Computed values

W$_{3}$NbSe$_{8}$ (Imm2) (+1% biaxial strain parallel to (010)) was studied in PBE+D3(BJ), where its distance from selenium to the furthest atom in its first coordination sphere equals 2.591 angstrom and its relative change in the (010) interplanar spacing equals -0.348 %.